First-principles data

r²SCAN+rVV10 run on low-cristobalite SiO2(101) (single-silanol coverage: 4.9 nm⁻²), band of the bend of OH bonded to Si (mixed with the Si-O stretch of OH bonded to Si; the lower in wavenumber of 2 such; one mode per cell) at the reacting site after the step O-HfCl3* + H2O2 → O-HfCl2(OOH)* + HCl (earlier: HfCl4 binds at O-H and loses Cl as HCl), 1.6 nm² cell (remark: not checked against measurements; the product may have lower forms) finished: absolute IR intensity A per cell (E-field perpendicular to the surface) = 81 km/mol
DD-PBE0 on HSE06 geometries run on alpha-Al2O3 [R-3c], C on O's site next to interstitial Cu, charge +1, spin 1, about C1 symmetry, nucleus: Al with 5 O at 1.84 to 2.10 Å and 1 C at 1.97 Å, 1.97 Å from the atom with the most spin (remark: the isotropic part lacks core polarization) finished: isotropic ²⁷Al HFCC = 15.7 MHz, ²⁷Al anisotropic hyperfine constant b (A∥ = a + 2b) = 3.54 MHz
binary-encounter-Bethe (BEB) theory on Hartree-Fock orbitals with an ωB97M-V threshold run on gaseous SiF2(NEtMe), name: (ethylmethylamido)difluorosilicon (remark: this method missed its lab check) finished: σ_max (total electron-impact ionization) = 13.8 Å²
optB88-vdW//rev-vdW-DF2 run on adlayer of cod on Al/Cu-terminated θ-CuAl2(101), 1.41 nm² cell, cod: 1,5-cyclooctadiene (remark: not checked against measurements) finished: average binding energy per adsorbate at 0.7 per nm², with negative meaning bound = -0.62 eV, average binding energy per adsorbate at 1.4 per nm², with negative meaning bound = -0.71 eV, average binding energy per adsorbate at 2.1 per nm², with negative meaning bound = -0.76 eV, average binding energy per adsorbate at 2.8 per nm², with negative meaning bound = -0.80 eV, average binding energy per adsorbate at 3.6 per nm², with negative meaning bound = -0.56 eV
RPBE on r²SCAN geometries run on Hf [P63/mmc, #194], substitutional La dopant (LaHf) (remark: not checked against measurements) finished: E_sol(La) vs. bulk La = 1.09 eV
PBEsol on HSE06 geometries run on monoclinic HfO2 [P21/c], W on Hf's site next to interstitial H, charge -1, spin 1, about C1 symmetry, nucleus: O with 1 W at 2.01 Å and 2 Hf at 2.01 to 2.08 Å, 2.01 Å from the atom with the most spin finished: isotropic ¹⁷O HFCC = -0.24 MHz, ¹⁷O anisotropic hfi parameter (A∥ − a)/2 = 2.65 MHz, C_Q(¹⁷O) = -1.85 MHz, Voronoi spin population of the atom = 0.099 electrons
r²SCAN with HSE06 band edges run on CuAu-ordered Ga0.5Al0.5As, Co interstitial defect (Co_i), an ordered alloy, in the growth that favours it most, with chemical potentials relative to the elements of -0.17 eV for Co (remark: a lower state may be missing; not checked against measurements) finished: formation energy E_f of the defect with charge +2 for a Fermi level at the top of the valence band = 1.32 eV, formation energy E_f of the defect with charge +1 for a Fermi level at the top of the valence band = 0.99 eV, formation energy E_f of the defect with charge 0 for a Fermi level at the top of the valence band = 2.63 eV, formation energy E_f of the defect with charge -1 for a Fermi level at the top of the valence band = 4.37 eV, formation energy with the Fermi level at midgap = 1.91 eV
DFT-LDA run on vdW bilayer of GaS with zero twist angle and AbbA BccB stacking, at +2% biaxial strain, sites lettered from the bottom, anions in capitals (remark: not checked against measurements) finished: interlayer separation measured between the facing planes of atoms = 2.979 Å, ΔV (top vacuum − bottom vacuum) = -17.0 mV, wavenumber of the rigid-layer shear mode = 17.9 cm^-1, LB mode frequency (rigid-layer approximation) = 30.3 cm^-1, atom-averaged electrostatic potential of the upper layer minus that of the lower layer = -18.7 mV